Computed values

Formula  Space group  Functional  Result
Y4SnCBi  Cmcm  DFT (r2SCAN)  absorption cross section per particle volume (C_abs/V) for a small sphere immersed in water, 400 to 700 nm 14 μm²/μm³; absorption cross section per particle volume (C_abs/V) for a small sphere immersed in water, 700 to 1350 nm 7.5 μm²/μm³
Zn8AuPd3  C2/m  DFT (r2SCAN)  unscreened free-carrier plasma energy ħω_p 7.18 eV; lowest of the three principal unscreened plasma energies 5.68 eV; lowest plasmon energy 13.28 eV; plasmonic quality factor −ε1/ε2 at 633 nm 0.71; solar absorptance of an opaque sample 30 %; visible light transmission (VLT) through a 10 nm film 38 %